First-principles data

* gas-phase DEA reaction HNiPr2 + e⁻ → NiPr2⁻ + H, parent molecule: diisopropylamine: r2SCAN-D4//ωB97X-D3(BJ) (remark: not checked against measurements) Eth (thermochemical, 0 K) 3.07 eV
* water-solvated [MoOF3(OH)(H2O)] complex, singlet state, distorted octahedral geometry: B3LYP-D4/C-PCM with no outer waters length of the shortest Mo–F bond 1.889 angstrom, longest Mo–F bond length 1.902 angstrom, bond length R(Mo–O_oxo) 1.664 angstrom, Mo–OH distance 1.853 angstrom, length of the Mo–O(aqua) bond 2.375 angstrom
* the reaction O2* → 2 O* on Rh(211): harmonic transition-state theory on RPBE//rev-vdW-DF2 (remark: it probably has a faster way to split) log10 of the forward rate constant in s⁻¹ at 200 °C 10.9, log10 of the forward rate constant in s⁻¹ at 300 °C 11.3, log10 of the forward rate constant in s⁻¹ at 400 °C 11.6, log10 of the site-normalized backward rate constant in s⁻¹ at unit coverages, 300 °C -9.2, log₁₀ of the surface reaction probability per collision from the gas phase at 300 °C 0.0
* isolated Mg atom on suspended pristine single-layer h-BN: HSE06+rVV10 on r2SCAN+rVV10 geometries (remark: not checked against measurements) through-plane migration barrier across the sheet from the landing site 6.97 eV
* titanium disilicide in Fddd, C54-type structure, setting with b < a < c, [011] tensile loading, remaining stresses relaxed to zero: RPBE (remark: past the first instability in r2SCAN) true tensile stress at 12.5% strain 23.1 GPa, true tensile stress at 15% strain 24.4 GPa, true tensile stress at 17.5% strain 24.9 GPa, true tensile stress at 20% strain 24.3 GPa
* the reaction CH2NC* → CHNC* + H* on Co(0001): RPBE//rev-vdW-DF2 forward activation barrier from the adsorbed reactant 0.76 eV
* Pca2₁ HfO2 with 3.12% Mg on cation sites, compensated by vacancies on 1.56% of O sites, (111) layer under equibiaxial strain of -2%, one Hf31MgO63 special quasi-random cell, domain-wall-free switching through Pbcm with oxygen displaced across the cation layers: LDA (remark: not checked against measurements) transition-state energy for polarization switching, relative to the initial polar state 142.9 meV per formula unit, total energy change on polarization reversal with the dopant configuration frozen 0.5 meV per formula unit, half of the polarisation reversal 2P_s along the c-axis 65.1 μC cm⁻²
* methylated amorphous SiO2 (a model of SiOCH), with 2.8 Si-CH3 and 1.4 OH per nm², reaction O-H* + PH3 → O-PH2* + H2, 1.45 nm² cell: HSE06-D3(BJ)//r2SCAN+rVV10 (remark: r2SCAN+rVV10 missed its lab check on barriers; one patch of a glass that a learned potential made; the slab may have a lower form) activation barrier relative to the adsorbed state 3.16 eV, apparent barrier (transition state vs. separated reactants) 2.65 eV